When polar orthorhombic (Pca21) ZrO2 with La on 6.25% of the cation sites and compensating vacancies on 1.56% of the O sites, with the dopants filling adjacent cation planes in turn, normal to the polar phase's b axis (zero stress, Zr30La2O63 supercell, homogeneous switching via Pbcm with O atoms crossing the cation planes) is calculated with DFT-r2SCAN (remark: not checked against measurements), the ferroelectric switching energy barrier is 143.1 meV per formula unit, the relative energy of the reversed state (initial state = 0, dopants not redistributed) is -0.1 meV per formula unit and the half the switched polarization along c is 67.4 μC cm⁻².
When the reaction Al (adatom) + As (top layer) → Al (top layer) + As (adatom) (an adatom's exchange into the top layer) on clean Si(001)-2×1, with its top layer of As (2.36 nm² cell) is calculated with r2SCAN+rVV10 (remark: not checked against measurements; a lower path may exist), the activation barrier is 1.45 eV and the reverse activation barrier Ea(rev) is 0.99 eV.
When tricarbonyl(1,3-cyclohexadiene)ruthenium adsorbed on amorphous SiO2 with 4.1 OH per nm² (molecular adsorbate, areal density 0.69 nm⁻²) is calculated with r2SCAN+rVV10 (remark: one small patch, and a learned potential made the glass; the surface is metastable, as it has a lower form), the deformation energy of the substrate is 0.16 eV, the ΔE_def of the adsorbate is 0.06 eV, the ΔE_int of the deformed adsorbate and slab is -1.17 eV and the nonlocal dispersion component of E_ads is -0.65 eV.
When a regular Si-N bond near the interface of Si2N2O on Si(001) (2.2 Å into the amorphous Si2N2O from interface 1, total charge 0, reaction: Si-N + H2 → Si-H + H-N) is calculated with r2SCAN+rVV10 (remark: one path at one site in one model; not checked against measurements), the initial-state energy relative to the isolated neutral site and gas-phase H2 is 0.65 eV, the energy at the top of the minimum-energy path relative to the unreacted neutral site and isolated H2 is 1.49 eV and the EFS − E(site⁰) − E(H2, gas) is -0.17 eV.
We ran HSE06 ΔSCF on r2SCAN geometries on the nitrogen-vacancy pair (N_O–Va_In) in bixbyite In2O3 (charge +2, on the In site with 6 O at 2.13 to 2.23 Å, atom: O with 1 N at 1.26 Å and 1 In at 2.39 Å, 1.3 Å from the defect) (remark: such values missed their lab check) and found that its O 1s core-level shift relative to the perfect crystal is 4.15 eV.
When the reaction Ru(EtCp)2* + H* → Ru(EtCp)* + EtCpH* on Al-terminated RuAl(100) (EtCpH: 1-ethylcyclopentadiene) is calculated with harmonic transition-state theory on rev-vdW-DF2 (remark: this method missed its lab check on barriers; only an estimate, as no saddle converged), the 200 °C forward rate constant per site at unit coverages, log10(k/s⁻¹) is -10.3, the 300 °C forward rate constant per site at unit coverages, log10(k/s⁻¹) is -6.3, the 400 °C forward rate constant per site at unit coverages, log10(k/s⁻¹) is -3.5 and the log10 kb (s⁻¹ per site, unit coverages) at 300 °C is -21.2.
When the reaction Ta(NMe2)5 → Ta(NMe2)4* + NMe2* (Ta(NMe2)5 = pentakis(dimethylamido)tantalum) at a full inhibitor layer of (dimethylamino)trimethylsilane (bound by SiMe3(NMe2) → SiC5H14N* + ½ H2; 2.0 per nm²) on W (110), bare (surface cell area 1.48 nm², p = 10 Pa) is calculated with transition-state theory on rev-vdW-DF2//r2SCAN+rVV10 (remark: not checked against measurements; a product has no bond to the surface, and might desorb; the inhibitors move aside, over an unknown barrier; with estimated vibrations), the log10 of the reverse rate constant in s⁻¹ at 250 °C is -3.5.
When the removal of one surface atom as GeH(g) on initially bare Si0.5Ge0.5(100), with buckled dimers (p(2×2)), after adsorbing 4.9 HF per nm² (1.23 nm² supercell) is calculated with r2SCAN+rVV10 (remark: not checked against measurements; a rebuilt layer, which a real surface needn't reach; an upper bound; one random arrangement of the alloy), the E_rem, lowest value among the sites found, any ligands sourced from the surface is 4.95 eV.